DFT results

Q: What does GGA-PBEsol give for the (010) surface plane of Ta2W4Mo (space group #8) (film thickness 11.2 Å)?
A: The surface energy is 3.35 J m-2.

Q: What does GGA-PBEsol give for a neutral Si monovacancy in calcium fluosilicate (space group #148) (32-atom simulation cell, with respect to the elemental phases)?
A: The ΔE_f is 20.69 eV.

Task: estimate the HSE result for In8As3Sb5 (space group P-1).
Answer: DOS within ~0.4 eV of E_F 0.462 states/eV per atom

Task: estimate the mBEEF result for Ir substituting for Ni in wolframite-type NiMoO4 (space group P2/c) (1 in 4) (remark: not the ground state; doubtful: it includes the strain energy of another functional's geometry).
Answer: energy of substitution 2.91 eV

Task: estimate the PET-OMAD-S (machine-learned potential) result for Cu3AuAg2In4Sn2 (space group Fmm2).
Answer: shear modulus (VRH average) 19.01 GPa, Young's modulus (Voigt–Reuss–Hill average) 52.62 GPa, ω_max(Γ) of the simulation cell 188.5 1/cm, energy relative to the composition-weighted average of Au2AgIn2Sn and Cu2AgIn2Sn in their P-4m2 forms 2.949 meV/atom, Hill-averaged Poisson ratio 0.384 and longitudinal wave speed c_L in a polycrystal 3.377 km s⁻¹

Q: What does GGA-PBEsol give for a neutral Mg monovacancy in Ba2MgAg2 (space group #127) (30-atom simulation cell, with respect to the elemental phases)?
A: The ΔE_f is 0.61 eV.

Q: What does HISS give for neutral interstitial Li in Sc2PAs (space group #123) (32-atom supercell)?
A: The DOS within ~0.4 eV of E_F is 0.103 states/eV per atom.

Q: What does r²SCAN give for Al incorporated on the Si sublattice in CaZn2Si2 (space group #139) (1/10 substitution)?
A: The a is 4.194 Å, the c lattice constant is 10.24 Å, the mean distance between the dopant and its 5 nearest neighbours is 2.510 Å and the volumetric strain based on volume per atom is 0.705 %.

Q: What does r²SCAN give for a neutral Pt monovacancy (site 1 of 4) in Hf2Pt9Bi (space group #123) (24-atom supercell)?
A: The DOS within ~0.4 eV of E_F is 0.407 states/eV per atom.

Q: What does r2SCAN+rVV10 give for Ag incorporated on the Mo sublattice (site 2 of 2) in Zn3Mo2O9 (space group #11) (1/4 substitution) (remark: doubtful: it includes the strain energy of another functional's geometry)?
A: The energy of substitution is 13.78 eV.

Q: What does DSH give for a neutral Hg vacancy in Ca2HgI4 (space group R-3m) (28-atom cell)?
A: The theoretical largest eigenvalue gap in the neighborhood of the Fermi level is 4.880 eV and the theoretical occupied-unoccupied gap is 4.880 eV.

When ZrTiO4 (Pbcn) is measured, the formation enthalpy is -2024.1 kJ/mol, or -3.4964 eV/atom (298 K).
Q: What does SevenNet-0 (machine-learned potential) give for zirconium titanate (space group #13)?
A: The enthalpy of formation is -3.22 eV atom⁻¹.

Q: What does GGA-PBEsol give for Ca3Zn2Ga (space group #164)?
A: The lowest optical-branch frequency at the BZ center (negative for an imaginary mode) is 59.53 1/cm.

Q: What does r2SCAN+rVV10 give for PtPdTe2Se2 (space group P21/c)?
A: The a is 6.416 Å, the b is 6.369 Å and the c lattice constant is 6.434 Å.

Task: estimate the GGA-PBEsol result for Sc6ZnAl5 (space group #65).
Answer: theoretical E_g 0.00 eV

Task: estimate the GGA-PBEsol result for F incorporated on the O sublattice (site 1 of 3) in Mg3MnO4 (space group #47) (1/16 substitution).
Answer: energy of substitution 2.06 eV